First-principles data

According to HSE06, Mg on Hf's site next to interstitial Cu in monoclinic HfO2 (space group P21/c) (charge 0, spin 1/2, about C1 symmetry) has a net spin on all the Cu atoms of 0.66 electrons, a net spin on all the Hf atoms of 0.00 electrons, a net spin on all the Mg atoms of 0.00 electrons and a net spin on all the O atoms of 0.34 electrons.